Compound  Case  Functional  Remark  Electric quadrupole coupling constant C_Q of the ²H nucleus [MHz]  ηQ
amorphous In-Ga-O with In:Ga = 1:5  H atom (neighbours Ga at 1.62 Å (which has 3 O), In at 2.02 Å (4 O); nearest O at 2.61 and 2.65 Å) at interstitial H (charge -1; as H on metal; nearest metals Ga at 1.6 Å, In at 2.0 Å, In at 3.3 Å, Ga at 3.4 Å and Ga at 3.5 Å)  HSE06 on r2SCAN geometries  such values missed their lab check, which had only other elements; a learned potential made the glass; usually not the lowest form at this charge  0.073  0.30
amorphous In-Zn-O with In:Zn = 5:1  H atom (neighbours In at 1.76 Å (which has 5 O), In at 1.94 Å (4 O), In at 2.14 Å (6 O); nearest O at 2.22 and 2.47 Å) at interstitial H (charge -1; as H on metal; nearest metals In at 1.8 Å, In at 1.9 Å, In at 2.1 Å, Zn at 3.1 Å and In at 3.4 Å)  r2SCAN  such values missed their lab check, which had only other elements; a learned potential made the glass; the structure isn't a minimum in HSE06; usually not the lowest form at this charge  0.067  0.56